Calculated properties

1. hydroxylated monoclinic HfO2(-111) surface with 2.3 terminal and 2.3 bridging OH groups per nm², reaction O-H* + HfCl4 → O-HfCl3* + HCl at a full inhibitor layer of aniline (bound by aniline + OH* → C6H6N* + H2O; 4.6 per nm²), less one molecule per cell,, 1.31 nm² cell, gas at 10 Pa: transition-state theory on HSE06-D3(BJ)//r2SCAN+rVV10 (remark: not checked against measurements; with estimated vibrations) log10[k(250 °C)/s⁻¹] for the adsorbed precursor state reacting 5.7